Relaxed structures from a DFT study of WO2Cl2 adsorbed on Si-terminated tetragonal WSi2(112) precovered with 18.5 W per nm²

They can include metastable forms and reference structures, such as a clean host or a free molecule. Learned potentials proposed many of the starting structures, and made any amorphous part.

A slab (Cl2O2Si60W48), relaxed in rev-vdW-DF2 with the first 48 atoms held:
112
Lattice="12.8777 0 0 -3.2607 9.6582 0 0 0 27.5" pbc="T T F"
Si 3.079 3.092 6
Si 9.518 3.092 6
Si -0.154 6.311 6
Si 6.285 6.311 6
Si 3.051 9.531 6
Si 9.49 9.531 6
Si 5.51 2.3 6.67
Si 11.949 2.3 6.67
Si 2.276 5.519 6.67
Si 8.715 5.519 6.67
Si -0.957 8.739 6.67
Si 5.482 8.739 6.67
W 1.479 1.485 7.322
W 7.918 1.485 7.322
W 4.685 4.705 7.322
W 11.124 4.705 7.322
W 1.451 7.924 7.322
W 7.89 7.924 7.322
Si 3.887 0.671 7.973
Si 10.326 0.671 7.973
Si 0.654 3.89 7.973
Si 7.093 3.89 7.973
Si 3.86 7.109 7.973
Si 10.299 7.109 7.973
Si 3.085 3.098 8.643
Si 9.524 3.098 8.643
Si -0.148 6.317 8.643
Si 6.29 6.317 8.643
Si 3.057 9.537 8.643
Si 9.496 9.537 8.643
W 5.493 2.283 9.294
W 11.932 2.283 9.294
W 2.26 5.503 9.294
W 8.699 5.503 9.294
W -0.973 8.722 9.294
W 5.465 8.722 9.294
Si 1.462 1.468 9.946
Si 7.901 1.468 9.946
Si 4.668 4.688 9.946
Si 11.107 4.688 9.946
Si 1.435 7.907 9.946
Si 7.874 7.907 9.946
Si 3.893 0.676 10.616
Si 10.332 0.676 10.616
Si 0.66 3.896 10.616
Si 7.099 3.896 10.616
Si 3.866 7.115 10.616
Si 10.304 7.115 10.616
W 3.074 3.085 11.294
W 9.514 3.083 11.283
W -0.164 6.309 11.313
W 6.268 6.308 11.272
W 3.055 9.514 11.294
W 9.478 9.531 11.308
Si 5.506 2.28 11.91
Si 8.713 5.522 11.883
Si 5.446 8.703 11.946
Si 11.912 2.284 11.966
Si 2.253 5.486 11.955
Si -0.978 8.725 11.954
Si 1.465 1.498 12.6
Si 7.923 1.458 12.599
Si 4.687 4.683 12.594
Si 11.097 4.704 12.584
Si 1.459 7.923 12.581
Si 7.877 7.913 12.568
W 7.117 3.917 13.146
W 3.925 0.672 13.198
W 10.309 0.68 13.273
W 0.66 3.903 13.264
W 3.847 7.078 13.274
W 10.289 7.141 13.267
Si 9.494 3.025 13.934
Si 3.078 3.107 13.937
Si -0.141 6.25 13.906
Si 6.244 6.311 13.923
Si 9.428 9.577 13.914
Si 3.089 9.5 13.98
Si 8.633 5.637 14.443
Si 5.813 2.312 14.522
Si 5.441 8.614 14.644
Si -0.89 8.923 14.636
Si 11.832 2.358 14.75
Si 2.203 5.422 14.765
W 1.4 1.611 15.188
W 4.885 4.631 15.225
W 10.942 4.737 15.16
W 7.846 7.888 15.163
W 1.452 8.071 15.188
W 8.005 1.29 15.33
W 3.927 1.551 15.959
W 7.896 3.834 16.01
W 10.518 0.574 16.108
W 0.438 4.03 16.229
W 3.778 6.938 16.167
W -0.806 6.895 16.277
W -2.8 8.986 16.349
W 6.614 6.128 16.644
W 2.945 3.96 16.837
W 9.508 6.38 16.813
W 2.929 9.602 16.811
W 10.558 2.897 17.093
W 5.96 2.559 17.185
W 5.441 8.58 17.172
W -0.179 9.181 17.204
W 1.568 6.222 17.3
W -0.083 1.721 17.393
W 8.25 4.418 18.526
O 9.339 5.939 18.699
O 9.55 3.145 18.785
Cl 6.334 7.085 18.934
Cl 6.265 3.399 19.489

A slab (Cl2O2Si60W48), relaxed in rev-vdW-DF2 with the first 48 atoms held:
112
Lattice="12.8777 0 0 -3.2607 9.6582 0 0 0 27.5" pbc="T T F"
Si 3.079 3.092 6
Si 9.518 3.092 6
Si -0.154 6.311 6
Si 6.285 6.311 6
Si 3.051 9.531 6
Si 9.49 9.531 6
Si 5.51 2.3 6.67
Si 11.949 2.3 6.67
Si 2.276 5.519 6.67
Si 8.715 5.519 6.67
Si -0.957 8.739 6.67
Si 5.482 8.739 6.67
W 1.479 1.485 7.322
W 7.918 1.485 7.322
W 4.685 4.705 7.322
W 11.124 4.705 7.322
W 1.451 7.924 7.322
W 7.89 7.924 7.322
Si 3.887 0.671 7.973
Si 10.326 0.671 7.973
Si 0.654 3.89 7.973
Si 7.093 3.89 7.973
Si 3.86 7.109 7.973
Si 10.299 7.109 7.973
Si 3.085 3.098 8.643
Si 9.524 3.098 8.643
Si -0.148 6.317 8.643
Si 6.29 6.317 8.643
Si 3.057 9.537 8.643
Si 9.496 9.537 8.643
W 5.493 2.283 9.294
W 11.932 2.283 9.294
W 2.26 5.503 9.294
W 8.699 5.503 9.294
W -0.973 8.722 9.294
W 5.465 8.722 9.294
Si 1.462 1.468 9.946
Si 7.901 1.468 9.946
Si 4.668 4.688 9.946
Si 11.107 4.688 9.946
Si 1.435 7.907 9.946
Si 7.874 7.907 9.946
Si 3.893 0.676 10.616
Si 10.332 0.676 10.616
Si 0.66 3.896 10.616
Si 7.099 3.896 10.616
Si 3.866 7.115 10.616
Si 10.304 7.115 10.616
W 3.075 3.088 11.306
W 9.507 3.081 11.284
W -0.161 6.295 11.266
W 6.276 6.308 11.274
W 3.044 9.531 11.292
W 9.481 9.534 11.297
Si 8.7 5.511 11.872
Si -0.963 8.727 11.92
Si 5.452 8.71 11.946
Si 5.487 2.274 11.956
Si 11.918 2.278 11.96
Si 2.249 5.484 11.963
Si 1.441 7.904 12.538
Si 1.474 1.474 12.596
Si 7.922 1.471 12.617
Si 4.695 4.704 12.588
Si 11.108 4.702 12.561
Si 7.879 7.923 12.582
W 7.101 3.917 13.211
W 3.875 7.094 13.235
W 10.302 7.144 13.2
W 3.906 0.646 13.265
W 10.323 0.685 13.262
W 0.646 3.887 13.288
Si 3.05 3.145 13.888
Si -0.129 6.245 13.887
Si 3.095 9.483 13.906
Si 9.491 3.06 13.974
Si 6.252 6.312 13.954
Si 9.417 9.532 13.964
Si 8.701 5.63 14.372
Si -0.978 8.793 14.536
Si 5.689 2.357 14.645
Si 5.434 8.657 14.641
Si 11.887 2.381 14.746
Si 2.212 5.409 14.834
W 1.424 7.892 15.034
W 1.407 1.539 15.158
W 4.809 4.729 15.211
W 11.033 4.8 15.156
W 7.994 1.396 15.261
W 7.813 7.854 15.261
W 7.862 3.914 16.049
W 10.483 0.616 16.057
W 3.742 7.116 16.127
W 3.691 2.269 16.202
W 0.579 3.999 16.332
W -0.744 6.938 16.33
W 5.676 0.28 16.405
W -2.779 8.875 16.42
W 9.213 6.138 16.747
W 6.386 6.222 16.757
W 10.363 3.034 16.867
W -0.189 9.464 17.077
W -0.217 1.683 17.247
W 2.922 4.55 17.231
W 5.335 8.787 17.216
W 5.992 2.74 17.313
W 1.631 6.704 17.584
W 2.772 9.326 18.8
O 4.633 9.159 19.005
O 2.123 7.604 19.223
Cl 3.487 0.149 19.399
Cl 6.198 2.053 19.62

A slab (Cl2O2Si60W48), relaxed in rev-vdW-DF2 with the first 48 atoms held:
112
Lattice="12.8777 0 0 -3.2607 9.6582 0 0 0 27.5" pbc="T T F"
Si 3.079 3.092 6
Si 9.518 3.092 6
Si -0.154 6.311 6
Si 6.285 6.311 6
Si 3.051 9.531 6
Si 9.49 9.531 6
Si 5.51 2.3 6.67
Si 11.949 2.3 6.67
Si 2.276 5.519 6.67
Si 8.715 5.519 6.67
Si -0.957 8.739 6.67
Si 5.482 8.739 6.67
W 1.479 1.485 7.322
W 7.918 1.485 7.322
W 4.685 4.705 7.322
W 11.124 4.705 7.322
W 1.451 7.924 7.322
W 7.89 7.924 7.322
Si 3.887 0.671 7.973
Si 10.326 0.671 7.973
Si 0.654 3.89 7.973
Si 7.093 3.89 7.973
Si 3.86 7.109 7.973
Si 10.299 7.109 7.973
Si 3.085 3.098 8.643
Si 9.524 3.098 8.643
Si -0.148 6.317 8.643
Si 6.29 6.317 8.643
Si 3.057 9.537 8.643
Si 9.496 9.537 8.643
W 5.493 2.283 9.294
W 11.932 2.283 9.294
W 2.26 5.503 9.294
W 8.699 5.503 9.294
W -0.973 8.722 9.294
W 5.465 8.722 9.294
Si 1.462 1.468 9.946
Si 7.901 1.468 9.946
Si 4.668 4.688 9.946
Si 11.107 4.688 9.946
Si 1.435 7.907 9.946
Si 7.874 7.907 9.946
Si 3.893 0.676 10.616
Si 10.332 0.676 10.616
Si 0.66 3.896 10.616
Si 7.099 3.896 10.616
Si 3.866 7.115 10.616
Si 10.304 7.115 10.616
W 3.074 3.083 11.295
W 9.512 3.083 11.285
W -0.163 6.307 11.309
W 6.268 6.309 11.277
W 3.054 9.517 11.29
W 9.478 9.531 11.311
Si 5.506 2.281 11.91
Si 8.713 5.524 11.881
Si 5.445 8.704 11.943
Si 11.912 2.281 11.968
Si 2.256 5.483 11.955
Si -0.978 8.725 11.952
Si 1.463 1.493 12.604
Si 7.924 1.46 12.595
Si 4.686 4.685 12.599
Si 11.098 4.702 12.578
Si 1.46 7.923 12.57
Si 7.873 7.915 12.581
W 3.929 0.67 13.198
W 7.119 3.919 13.152
W 10.307 0.682 13.275
W 0.661 3.9 13.267
W 3.846 7.081 13.263
W 10.291 7.142 13.265
Si 9.495 3.023 13.943
Si 3.076 3.106 13.93
Si -0.136 6.248 13.893
Si 6.237 6.312 13.939
Si 9.419 9.572 13.924
Si 3.09 9.497 13.976
Si 8.63 5.646 14.425
Si 5.808 2.299 14.516
Si 5.433 8.605 14.632
Si -0.885 8.927 14.632
Si 11.827 2.36 14.761
Si 2.202 5.41 14.767
W 10.945 4.742 15.147
W 1.4 1.613 15.195
W 4.88 4.624 15.235
W 7.832 7.889 15.197
W 1.458 8.049 15.169
W 8.007 1.289 15.323
W 3.922 1.596 15.976
W 7.889 3.84 15.987
W 10.517 0.601 16.118
W 0.428 4.016 16.233
W 3.758 6.923 16.182
W -0.788 6.907 16.257
W -2.783 9.017 16.358
W 6.557 6.152 16.683
W 9.516 6.386 16.78
W 2.872 9.578 16.81
W 2.934 3.985 16.858
W 10.472 2.939 17.102
W 5.375 8.634 17.114
W 6.021 2.524 17.184
W -0.165 9.192 17.201
W 1.554 6.224 17.325
W -0.148 1.721 17.392
W 8.205 4.52 18.519
O 9.439 5.948 18.646
O 9.512 3.197 18.783
Cl 6.475 6.234 19.12
Cl 6.47 2.962 19.503

A slab (Cl2O2Si60W48), relaxed in rev-vdW-DF2 with the first 48 atoms held:
112
Lattice="12.8777 0 0 -3.2607 9.6582 0 0 0 27.5" pbc="T T F"
Si 3.079 3.092 6
Si 9.518 3.092 6
Si -0.154 6.311 6
Si 6.285 6.311 6
Si 3.051 9.531 6
Si 9.49 9.531 6
Si 5.51 2.3 6.67
Si 11.949 2.3 6.67
Si 2.276 5.519 6.67
Si 8.715 5.519 6.67
Si -0.957 8.739 6.67
Si 5.482 8.739 6.67
W 1.479 1.485 7.322
W 7.918 1.485 7.322
W 4.685 4.705 7.322
W 11.124 4.705 7.322
W 1.451 7.924 7.322
W 7.89 7.924 7.322
Si 3.887 0.671 7.973
Si 10.326 0.671 7.973
Si 0.654 3.89 7.973
Si 7.093 3.89 7.973
Si 3.86 7.109 7.973
Si 10.299 7.109 7.973
Si 3.085 3.098 8.643
Si 9.524 3.098 8.643
Si -0.148 6.317 8.643
Si 6.29 6.317 8.643
Si 3.057 9.537 8.643
Si 9.496 9.537 8.643
W 5.493 2.283 9.294
W 11.932 2.283 9.294
W 2.26 5.503 9.294
W 8.699 5.503 9.294
W -0.973 8.722 9.294
W 5.465 8.722 9.294
Si 1.462 1.468 9.946
Si 7.901 1.468 9.946
Si 4.668 4.688 9.946
Si 11.107 4.688 9.946
Si 1.435 7.907 9.946
Si 7.874 7.907 9.946
Si 3.893 0.676 10.616
Si 10.332 0.676 10.616
Si 0.66 3.896 10.616
Si 7.099 3.896 10.616
Si 3.866 7.115 10.616
Si 10.304 7.115 10.616
W 3.078 3.092 11.307
W 9.504 3.074 11.285
W -0.16 6.295 11.267
W 6.273 6.306 11.264
W 3.04 9.531 11.297
W 9.49 9.537 11.274
Si 8.702 5.502 11.865
Si -0.96 8.73 11.917
Si 5.486 2.273 11.96
Si 11.909 2.275 11.972
Si 2.241 5.486 11.978
Si 5.443 8.705 11.968
Si 1.44 7.906 12.547
Si 7.884 7.931 12.504
Si 1.482 1.488 12.584
Si 7.92 1.462 12.627
Si 4.685 4.711 12.607
Si 11.107 4.695 12.571
W 7.098 3.907 13.219
W 10.313 7.135 13.19
W 3.897 0.651 13.274
W 10.318 0.671 13.281
W 0.637 3.889 13.298
W 3.87 7.102 13.254
Si 3.047 3.17 13.895
Si -0.145 6.239 13.91
Si 6.272 6.312 13.924
Si 3.095 9.485 13.924
Si 9.452 9.59 13.887
Si 9.481 3.053 13.978
Si 8.727 5.596 14.349
Si -0.969 8.786 14.527
Si 5.671 2.369 14.661
Si 11.816 2.279 14.805
Si 5.439 8.629 14.759
Si 2.205 5.416 14.853
W 1.419 7.895 15.049
W 7.948 7.91 15.043
W 1.383 1.539 15.145
W 4.827 4.755 15.242
W 11.029 4.757 15.172
W 7.979 1.412 15.268
W 7.782 3.958 16.053
W 10.387 0.472 16.242
W 3.652 2.294 16.203
W 3.714 7.127 16.175
W 0.547 3.959 16.333
W -0.776 6.927 16.339
W 5.637 0.296 16.427
W -2.814 8.9 16.353
W 6.368 6.647 16.61
W 9.127 6.184 16.713
W 10.28 2.996 16.856
W -0.256 9.477 17.056
W 2.88 4.559 17.235
W -0.28 1.644 17.273
W 5.926 2.742 17.323
W 4.922 9.087 17.381
W 1.536 6.703 17.605
W 2.466 9.391 18.898
O 4.32 9.307 19.209
O 1.895 7.633 19.264
Cl 3.264 0.223 19.397
Cl 5.933 2.183 19.66

A slab (Cl2O2Si60W48), relaxed in rev-vdW-DF2 with the first 48 atoms held:
112
Lattice="12.8777 0 0 -3.2607 9.6582 0 0 0 27.5" pbc="T T F"
Si 3.079 3.092 6
Si 9.518 3.092 6
Si -0.154 6.311 6
Si 6.285 6.311 6
Si 3.051 9.531 6
Si 9.49 9.531 6
Si 5.51 2.3 6.67
Si 11.949 2.3 6.67
Si 2.276 5.519 6.67
Si 8.715 5.519 6.67
Si -0.957 8.739 6.67
Si 5.482 8.739 6.67
W 1.479 1.485 7.322
W 7.918 1.485 7.322
W 4.685 4.705 7.322
W 11.124 4.705 7.322
W 1.451 7.924 7.322
W 7.89 7.924 7.322
Si 3.887 0.671 7.973
Si 10.326 0.671 7.973
Si 0.654 3.89 7.973
Si 7.093 3.89 7.973
Si 3.86 7.109 7.973
Si 10.299 7.109 7.973
Si 3.085 3.098 8.643
Si 9.524 3.098 8.643
Si -0.148 6.317 8.643
Si 6.29 6.317 8.643
Si 3.057 9.537 8.643
Si 9.496 9.537 8.643
W 5.493 2.283 9.294
W 11.932 2.283 9.294
W 2.26 5.503 9.294
W 8.699 5.503 9.294
W -0.973 8.722 9.294
W 5.465 8.722 9.294
Si 1.462 1.468 9.946
Si 7.901 1.468 9.946
Si 4.668 4.688 9.946
Si 11.107 4.688 9.946
Si 1.435 7.907 9.946
Si 7.874 7.907 9.946
Si 3.893 0.676 10.616
Si 10.332 0.676 10.616
Si 0.66 3.896 10.616
Si 7.099 3.896 10.616
Si 3.866 7.115 10.616
Si 10.304 7.115 10.616
W 3.078 3.093 11.305
W 9.505 3.074 11.285
W -0.16 6.295 11.267
W 6.272 6.308 11.264
W 3.042 9.529 11.298
W 9.49 9.536 11.275
Si 8.705 5.504 11.864
Si -0.959 8.73 11.919
Si 5.486 2.273 11.96
Si 11.91 2.273 11.972
Si 2.241 5.486 11.974
Si 5.445 8.705 11.969
Si 7.885 7.932 12.509
Si 1.481 1.486 12.584
Si 7.921 1.461 12.625
Si 4.688 4.708 12.6
Si 11.108 4.695 12.572
Si 1.437 7.909 12.554
W 7.099 3.909 13.213
W 10.313 7.133 13.19
W 3.896 0.654 13.267
W 10.32 0.672 13.282
W 0.637 3.887 13.293
W 3.871 7.095 13.259
Si 3.045 3.171 13.891
Si -0.145 6.237 13.912
Si 6.28 6.315 13.915
Si 3.097 9.479 13.914
Si 9.452 9.582 13.891
Si 9.488 3.054 13.966
Si 8.723 5.6 14.348
Si -0.96 8.787 14.531
Si 5.681 2.373 14.662
Si 11.811 2.274 14.806
Si 2.214 5.422 14.831
Si 5.439 8.619 14.767
W 1.385 1.537 15.143
W 1.427 7.889 15.066
W 7.946 7.905 15.055
W 4.839 4.764 15.237
W 11.031 4.754 15.176
W 7.988 1.411 15.264
W 7.842 3.942 16.051
W 3.654 2.285 16.184
W 3.714 7.124 16.209
W 10.389 0.467 16.25
W 0.538 3.949 16.317
W -0.756 6.937 16.343
W 5.664 0.307 16.411
W -2.802 8.912 16.36
W 6.376 6.598 16.61
W 9.143 6.178 16.709
W 10.305 2.989 16.876
W -0.227 9.476 17.063
W 2.89 4.544 17.208
W -0.28 1.637 17.289
W 5.895 2.788 17.345
W 4.929 9.081 17.384
W 1.531 6.609 17.588
W 5.771 0.233 18.902
O 5.897 2.087 19.177
O 4.303 9.41 19.189
Cl 3.289 0.297 19.412
Cl 1.975 7.508 19.769
